{"formula": "(101)-oriented tetragonal Ga4Sb3As surface", "sg": "#121", "case": "half a plane of Sb termination above Ga", "xc": "r2SCAN+rVV10", "surface formation energy [J m⁻²]": 0.84}
{"formula": "wurtsalt ZnZrN2", "case": "Al_{Zr} defect, Δμ from equilibrium with the host's decomposition products", "xc": "r2SCAN with HSE06 band edges", "defect formation energy of the +1 charge state for E_F at the valence band edge [eV]": 3.88, "defect formation energy of the 0 charge state for E_F at the valence band edge [eV]": 3.19, "defect formation energy of the -1 charge state for E_F at the valence band edge [eV]": 3.20}
{"formula": "V5Ge", "sg": "Cmmm", "case": "(110) surface, ending in Ge over V", "xc": "r2SCAN meta-GGA", "WF [eV]": 4.79}
{"formula": "GdTixSc1−xO3 (x = 0.625)", "sg": "#62", "case": "random substitutional alloy", "xc": "HSE06 hybrid DFT", "calculated E_g [eV]": 2.28}